DFT results

| Formula | Symmetry | Case | Functional | Remark | Result |
|---|---|---|---|---|---|
| ordered Ge0.25Si0.75 | P-4m2 | substitutional sodium impurity at the silicon site (Na(Si)), an ordered alloy, on the 2g site with 2 Si + 2 Ge neighbours at a mean 2.38 Å | DD-RSH-CAM | - | nearest-neighbor Na-Si distance (charge state +1) 2.69 angstrom; off-centre displacement of the Na atom at charge +1 0.76 angstrom; nearest-neighbor Na-Si distance (charge state 0) 2.67 angstrom; off-centre displacement of the Na atom at charge 0 0.76 angstrom; nearest-neighbor Na-Si distance (charge state -1) 2.73 angstrom; off-centre displacement of the Na atom at charge -1 1.04 angstrom |
| c-Si | - | substitutional sodium (Na(Si)) | DFT (r2SCAN) | this charge state isn't settled | nearest-neighbor Na-Si distance (charge state +1) 2.66 angstrom; off-centre displacement of the Na atom at charge +1 0.93 angstrom; nearest-neighbor Na-Si distance (charge state -1) 2.70 angstrom; off-centre displacement of the Na atom at charge -1 1.12 angstrom |